Computed values

P2 Sb1 Sr4 in I-42d, no. 122, Ge incorporated on the Sb sublattice (Ge_Sb), 1 out of 4; r²SCAN; average DOS within approximately ±0.4 eV of the Fermi level 0.699 states/eV per atom